Q: What does r2SCAN+rVV10 give for a β-NaFeO2-type cadmium germanium nitride(100) slab?
A: The surface energy is 1.70 J/m2.

Task: estimate the DFT (r2SCAN) result for a V5Ge3B(10-10) slab in P63/mcm.
Answer: surface energy 2.06 J/m2

Task: estimate the DFT (r2SCAN) result for a G-phase Ni16Zr6Si7(331) slab (spin polarization neglected).
Answer: surface energy 2.46 J/m2

Task: estimate the r2SCAN+rVV10 result for a C15 Fe2Y(210) slab in Fd-3m.
Answer: surface energy 1.78 J/m2

Task: estimate the DFT (r2SCAN) result for the (112) surface of Na2CdSnS4 in I-4.
Answer: surface energy 0.45 J/m2

Task: estimate the DFT (r2SCAN) result for a (201) slab of Ca3V2O8 (calcium orthovanadate) in C2/m.
Answer: surface energy 0.71 J/m2

Task: estimate the DFT (r2SCAN) result for an α-Pd3Mg(112) slab in I4/mmm.
Answer: surface energy 1.56 J/m2

Task: estimate the DFT (r2SCAN) result for an Ir5Fe3(110) slab in Cmmm.
Answer: surface energy 2.59 J/m2

Task: estimate the DFT-PBEsol result for a ReW2Ti(112) slab in Immm.
Answer: surface energy 3.30 J/m2

Task: estimate the DFT (r2SCAN) result for a HgSr2S3(100) slab in Fdd2.
Answer: surface energy 0.35 J/m2

Q: What does r2SCAN+rVV10 give for the (0001) surface of ZnIn2SnO6 in R3?
A: The surface energy is 1.51 J/m2.

Task: estimate the DFT (r2SCAN) result for a Sc4Sb3Te(201) slab in Cmmm.
Answer: surface energy 0.52 J/m2

Task: estimate the r2SCAN+rVV10 result for a GaSb2Te(310) slab in P4/mmm.
Answer: surface energy 0.46 J/m2

Task: estimate the DFT (r2SCAN) result for the (210) surface of Ta4GaB in P4/mcc.
Answer: surface energy 3.08 J/m2

Q: What does DFT (r2SCAN) give for an AuPd4B(20-3) slab in C2/m?
A: The surface energy is 1.55 J/m2.

Task: estimate the r2SCAN+rVV10 result for a Zn5TeSe4(11-23) slab in R3m.
Answer: surface energy 0.60 J/m2

Task: estimate the DFT (r2SCAN) result for the (130) surface of InAl4Sb5 in I-4.
Answer: surface energy 0.69 J/m2

Q: What does DFT (r2SCAN) give for a Rh4Fe3Si(114) slab in I4/mmm?
A: The surface energy is 1.91 J/m2.

Task: estimate the r2SCAN+rVV10 result for an AlCa3N3(011) slab in P21/c.
Answer: surface energy 1.39 J/m2

Task: estimate the DFT (r2SCAN) result for a Hf3Lu4O12(10-4) slab in P-1.
Answer: surface energy 1.12 J/m2

Task: estimate the DFT (r2SCAN) result for a famatinite Cu3SbS4(110) slab in I-42m.
Answer: surface energy 0.34 J/m2

Q: What does DFT (r2SCAN) give for an AlIrSc(111) slab in Pnma?
A: The surface energy is 1.78 J/m2.

Q: What does r2SCAN+rVV10 give for the (110) surface of Si(CN2)2 in Pn-3m?
A: The surface energy is 0.99 J/m2.

Task: estimate the r2SCAN+rVV10 result for a perovskite barium hafnium sulfide(010) slab (remark: may be polar).
Answer: surface energy 0.78 J/m2

Task: estimate the DFT (r2SCAN) result for a SnBaS3(011) slab in Pnma.
Answer: surface energy 0.40 J/m2

Q: What does DFT (r2SCAN) give for the (1-11) surface of SrZnFe(PO4)2 in P-1?
A: The surface energy is 0.53 J/m2.

Q: What does DFT (r2SCAN) give for a VNb3(310) slab in Fm-3m?
A: The surface energy is 2.43 J/m2.

Q: What does r2SCAN+rVV10 give for a Sc2LiO3(110) slab in Cmmm?
A: The surface energy is 1.55 J/m2.

Task: estimate the DFT (r2SCAN) result for a ZnYPO(0001) slab in R-3m.
Answer: surface energy 0.54 J/m2

Q: What does DFT (r2SCAN) give for a tetragonal pentamolybdenum trisilicide(211) slab in I4/mcm?
A: The surface energy is 2.53 J/m2.

Task: estimate the r2SCAN+rVV10 result for a K2NiF4-type ZrSr2O4(001) slab.
Answer: surface energy 1.06 J/m2

Q: What does DFT (r2SCAN) give for an Ag2BaSiS4(011) slab in I222?
A: The surface energy is 0.48 J/m2.